Computed values

[optB88-vdW//rev-vdW-DF2] the reaction Ti(CH3CH(CH3)O)2(NH)* + H* → Ti(CH3CH(CH3)O)(NH)* + CH3CH(CH3)OH* on N/Ti-terminated TiN(100) (remark: this method puts whole depositions too far uphill): reaction energy for separately adsorbed reactants and products = 1.50 eV
[r²SCAN ΔSCF on r²SCAN+rVV10 geometries] bare W(110), C atom (in C4H10AlO; bonded to H, O and 2 C) of reacted AlMe2(OiPr) (split into C4H10AlO (on W) and CH3 (on W)), coverage 0.88 per nm² (remark: not checked against measurements; other products may be lower): core-level C 1s binding-energy shift (relative to C bonded to H, O and 2 C in gaseous AlMe2(OiPr), after adding the adsorbate-free surface's work function) = -0.38 eV, initial-state part of the C 1s shift (relative to C bonded to H, O and 2 C in gaseous AlMe2(OiPr), after adding the adsorbate-free surface's work function) = 1.69 eV, final-state (screening) part of the C 1s shift (relative to C bonded to H, O and 2 C in gaseous AlMe2(OiPr), after adding the adsorbate-free surface's work function) = -2.07 eV